Simulation summary

When ZnPo (P63mc) is calculated with r²SCAN, the B0 is 42 GPa. When AgSn2InTe4 (P2/m) is calculated with PBEsol, the heat of formation is -0.22 eV/atom.